Within rev-vdW-DF2, SnSi3C6 (R3m) is found to have a ΔEf of 0.88 eV per atom. Within PBEsol, YN (P-6m2) is found to have a ΔEf of -1.41 eV per atom. In experiments on YN (cubic, Fm-3m), the formation enthalpy is -299.2 kJ/mol (298 K). Within MACE-MPA-0 (machine-learned potential), orthorhombic GeTe (remark: doubtful: it includes the strain energy of another functional's geometry) is found to have a ΔEf of -0.10 eV per atom. Experimentally, GeTe (R3m) has a formation enthalpy of -7.8 kcal/mol (298 K). Within PBE, TiSn3O8 (Immm) is found to have a ΔEf of -1.97 eV per atom. Within PBE, V6Pd16Ge7 (I-42m) is found to have a ΔEf of -0.30 eV per atom. Within PBE+D3(BJ), WMoS3Se (P3m1) is found to have a ΔEf of -0.90 eV per atom. Within LDA, NbN (Fm-3m) is found to have a ΔEf of -1.43 eV per atom. In experiments on NbN (phase not stated), the formation enthalpy is -59 kcal/mol (298 K). Within r²SCAN, trigonal TaSn₄S₉Se (P3m1) (remark: doubtful: it includes the strain energy of another functional's geometry) is found to have a ΔEf of -0.58 eV per atom. RbAg2SbTe4 (I-42m) was studied in PBEsol, where its ΔEf equals -0.15 eV per atom. monoclinic ordered CsCdSbSe₀.₅S₂.₅ (Cm) was studied in PBE+D3(BJ) (remark: doubtful: it includes the strain energy of another functional's geometry), where its ΔEf equals -0.69 eV per atom. hexagonal CuInO₂ (P6̄m2) was studied in PBEsol, where its ΔEf equals -0.90 eV per atom. Within PBE, cubic NiCu₂ (Fm3̄m) is found to have a ΔEf of 0.44 eV per atom. trigonal Mo₃NbS₄Se₄ (P3m1) was studied in PBE+D3(BJ), where its ΔEf equals -0.88 eV per atom. Within LDA, monoclinic Zr₂P₃I₃ (Pm) (remark: doubtful: it includes the strain energy of another functional's geometry) is found to have a ΔEf of -0.74 eV per atom. tetragonal KBiGe₂O₆ (I4̄2m) was studied in r²SCAN+rVV10, where its ΔEf equals -1.67 eV per atom. Within PBE+U, Sr2Lu2MnO6 (Cmce) is found to have a ΔEf of -3.07 eV per atom. Within r²SCAN, cubic CaB₆ (Pm3̄m) is found to have a ΔEf of -0.48 eV per atom. Experimentally, CaB6 (Pm-3m) has a formation enthalpy of -28.6 kcal/mol, or -0.177 eV/atom (298 K). TiNbGe2Si2 (C2) was studied in PBE, where its ΔEf equals -0.44 eV per atom. SrSi6N8 (Imm2) was studied in MACE-MPA-0 (machine-learned potential), where its ΔEf equals -1.16 eV per atom. rhombohedral Ti₅C₂N₃ (R3̄m) was studied in vdW-DF-C09, where its ΔEf equals -1.81 eV per atom. Within PBEsol, In3AlSb4 (Pmmm) is found to have a ΔEf of 0.08 eV per atom. tetragonal AgLi₂N (P4/mmm) was studied in LDA (remark: doubtful: it includes the strain energy of another functional's geometry), where its ΔEf equals -0.21 eV per atom. orthorhombic Ba₃ZrHf₂O₉ (Cmmm) was studied in r²SCAN (remark: doubtful: it includes the strain energy of another functional's geometry), where its ΔEf equals -3.69 eV per atom. Within PBE+U, orthorhombic Sr₄FeNbO₈ (Cmmm) is found to have a ΔEf of -2.99 eV per atom. Within optB88-vdW, anatase-type ZrO₂ (remark: doubtful: it includes the strain energy of another functional's geometry) is found to have a ΔEf of -3.74 eV per atom. In experiments on ZrO2 (phase not stated), the formation enthalpy is -1100.6 kJ/mol (298 K). Within r²SCAN+D3(BJ), cubic ordered HgTe₀.₇₅Se₀.₂₅ (P4̄3m) (remark: doubtful: it includes the strain energy of another functional's geometry) is found to have a ΔEf of -0.17 eV per atom. hexagonal RbCa₄AsO₃ (P6̄m2) was studied in revTPSS (remark: doubtful: it includes the strain energy of another functional's geometry), where its ΔEf equals -1.91 eV per atom. Within PBE+U, Mn2Ir2O7 (Fd-3m) is found to have a ΔEf of -1.53 eV per atom. Within rev-vdW-DF2, trigonal NbMoSe₃Te (P3m1) is found to have a ΔEf of -0.66 eV per atom. rhombohedral ordered CoGe₀.₂₅Si₀.₇₅ (R3) was studied in PBE, where its ΔEf equals -0.49 eV per atom. orthorhombic RuCo₆ (Cmcm) was studied in vdW-DF-cx (remark: doubtful: it includes the strain energy of another functional's geometry), where its ΔEf equals 0.35 eV per atom. Within PBE, tetragonal Ba₂BiTaO₆ (P4/mmm) (remark: doubtful: it includes the strain energy of another functional's geometry) is found to have a ΔEf of -2.35 eV per atom.